crystal; space group; case; measured; theory; remark; result
Sb_Mo point defect in suspended monolayer 2H-MoS2; -; -; -; r2SCAN+rVV10 + spin-orbit coupling; such values missed their lab check; "transition level above valence band (+1/0) -0.01 eV; transition level below conduction band (+1/0) 1.74 eV; transition level relative to the vacuum level (+1/0) -6.14 eV; transition level above valence band (0/-1) 0.83 eV; transition level below conduction band (0/-1) 0.90 eV; transition level relative to the vacuum level (0/-1) -5.29 eV"
Cl on O's site in free-standing monolayer SnO; -; -; -; rev-vdW-DF2; "the same atoms are lower as another defect; such values missed their lab check"; "transition level above valence band (+1/0) 1.71 eV; transition level below conduction band (+1/0) 1.34 eV; transition level relative to the vacuum level (+1/0) -3.88 eV; transition level above valence band (0/-1) 2.30 eV; transition level below conduction band (0/-1) 0.74 eV; transition level relative to the vacuum level (0/-1) -3.28 eV"
monoclinic hafnium oxide; P2_1/c; complex formed by H in an interstitial position and a Sr dopant on a Hf site, spin magnetic moments of 1 and 0 μB in charge states 0 and -1, respectively; -; HSE06 hybrid DFT; one charge is never the lowest (negative U); "transition level above valence band (0/-1) 0.94 eV; transition level below conduction band (0/-1) 4.78 eV"
interstitial Cu inside the layer in free-standing monolayer 2H-MoTe2; -; -; -; dielectric-dependent range-separated hybrid r2SCAN; such values missed their lab check; "transition level above valence band (+1/0) 0.78 eV; transition level below conduction band (+1/0) 1.13 eV; transition level relative to the vacuum level (+1/0) -4.62 eV; transition level above valence band (0/-1) 1.36 eV; transition level below conduction band (0/-1) 0.54 eV; transition level relative to the vacuum level (0/-1) -4.04 eV"
Sn_Se in free-standing monolayer 1T-SnSe2; -; -; -; r2SCAN+rVV10; such values missed their lab check; "transition level above valence band (+1/0) 0.57 eV; transition level below conduction band (+1/0) 0.53 eV; transition level relative to the vacuum level (+1/0) -5.77 eV"
α-silicon nitride; -; Pt in an interstitial position; -; DD-RSH-CAM; "a lower state may be missing; spin-orbit coupling matters here, and is left out; less sure for a partly filled d or f shell; the carriers may be the host's own; a charge may not be stable; this method missed its lab check"; "transition level above valence band (-2/-4) 6.74 eV; transition level below conduction band (-2/-4) 0.51 eV"
Fe substituting for W adjacent to V_S in free-standing monolayer 2H-WS2; -; -; -; HSE06 hybrid DFT; such values missed their lab check; "transition level above valence band (-1/-2) 2.41 eV; transition level below conduction band (-1/-2) -0.05 eV; transition level relative to the vacuum level (-1/-2) -3.70 eV"
4H-silicon carbide; -; Sc dopant on a Si site, at the k site of Si, total magnetic moment 1 μ_B for q = 0 and 0 μ_B for q = -1; SiC (6H, P63mc): defect level above the valence band 0.55 eV (for Sc, acceptor, thermal ionisation energy, one of two values, Hall or admittance spectroscopy); HSE06 hybrid DFT; -; "transition level above valence band (0/-1) 0.47 eV; transition level below conduction band (0/-1) 2.67 eV"
an extra La atom in hydrogenated amorphous silicon carbonitride (SiCN:H) with 39% H; -; mean over cells' lowest sites; -; PBEsol on r2SCAN geometries; "not checked against measurements; the glass is a bond-switching model"; "transition level above valence band (+3/+1) 0.44 eV; transition level above valence band (+1/0) 2.47 eV"
ZrO2; Pca21; P on O's site, on the 4a site with 3 Zr + 1 O neighbours at a mean 2.23 Å; -; G₀W₀@r2SCAN + r2SCAN relaxation energies; "an unsure finite-size correction; the host's gap may be too narrow; not converged with the cell's size; not checked against measurements"; transition level above valence band (+5/+3) 2.57 eV
α-gallium oxide; R-3c; B dopant on a Ga site; -; HSE06 hybrid DFT; "the carriers may be the host's own; a charge may not be stable; the host's gap may be too narrow"; "transition level above valence band (+4/+3) 0.63 eV; transition level below conduction band (+4/+3) 4.01 eV"
cadmoselite (cadmium selenide); -; C dopant on a Se site; -; HSE06 hybrid DFT; spin-orbit coupling matters here, and is left out; "transition level above valence band (+2/0) 0.53 eV; transition level below conduction band (+2/0) 1.06 eV; transition level above valence band (0/-1) 0.73 eV; transition level below conduction band (0/-1) 0.86 eV"